## ordered Mg<sub>0.5</sub>Cd<sub>0.5</sub>Te<sub>0.5</sub>Se<sub>0.5</sub> (Cc, #9)
GGA-PBEsol results
hole conductivity effective mass (directional harmonic mean): 0.304 mₑ
Hill shear modulus: 13.78 GPa
VRH Young's modulus: 37.38 GPa
maximum zone-centre vibrational frequency of the computational cell: 281.8 cm^-1
mixing energy relative to MgCdSe<sub>2</sub> and MgCdTe<sub>2</sub> in the I-42d structure: 7.122 meV/atom
VRH Poisson's ratio: 0.357

## AuCuS<sub>4</sub> (P2/c, #13)
TASK results
hole conductivity effective mass (directional harmonic mean): 0.494 mₑ